Computed values

We ran PBEsol+DMFT on Nb3Mo3Al2 (R32) (on the lattice of W3Mo3Al2) and found that its largest long-lived d-shell local moment in the paramagnetic state is 0.138 μB, its maximum equal-time d-shell moment is 1.753 μB and its mass enhancement m*/m is 1.109.

When dreyerite (VBiO4) (+1.6% biaxial strain in the (001) plane) is calculated with LMBJ, the calculated band gap is 3.2 eV.

When SnGeSi (Imm2) is calculated with HSE06 hybrid DFT, the calculated direct gap Eg,dir is 0.620 eV.

We ran DFT (PBEsol) on Be2Hg2Zn3Te7 (R3m) and found that its θD from the mean sound velocity is 203.2 K.

We ran r2SCAN meta-GGA on Ni2Nb3Ta (Fmm2) and found that its cell volume per atom is 16 Å³ per atom.

When InNiPdMg (F-43m) is calculated with r2SCAN meta-GGA, the λ is 0.321 and the electron mean free path λ (300 K) is 14.13 nm.

We ran PBEsol+U on PuCs2Cl6 (P-3m1) and found that its magnetization M is 0.4 μ_B/atom.

When B7P2Bi3Sb2 (R3m) (at 5 GPa) is calculated with DFT (PBEsol), the lowest optical-branch frequency at the BZ center (negative for an imaginary mode) is 41.07 cm-1.

We ran PET-OMat-S (machine-learned potential) on GaTa6Sb (Pm-3) and found that its G_Hill is 48.03 GPa, its VRH Young's modulus is 132.4 GPa, its elastic constant C11 is 249.2 GPa, its elastic constant C12 is 147.1 GPa, its elastic constant C44 is 46.12 GPa and its isotropic Poisson ratio (VRH) is 0.378.

When CaK2Br4 (C2/m) is calculated with r2SCAN meta-GGA (remark: doubtful), the directionally averaged hole effective mass (harmonic mean) is 1.437 m_0.

When AuPd4La (Cmmm) is calculated with DFT-LDA, the density of states within about 0.2 eV of the Fermi energy is 0.561 states/eV per atom.

When Mo5Ta3 (P-4m2) is calculated with r2SCAN meta-GGA, the density of states within about 0.2 eV of the Fermi energy is 0.512 states/eV per atom.